Calculated properties

amorphous SiO2 surface model (OH coverage = 4.1 nm⁻²), band of the Si-O stretch of OH bonded to Si (the lower in wavenumber of 2 such; one mode per cell) at the reacting site before the step O-H* + O-SiCl3* → (O)2SiCl2* + HCl (earlier: SiCl4 binds at O-H and loses Cl as HCl), 1.5 nm² cell by PBEsol (remark: not checked against measurements; one small patch, and a learned potential made the glass; rough, from few k-points) → in-plane infrared intensity Ix + Iy per cell 420 km/mol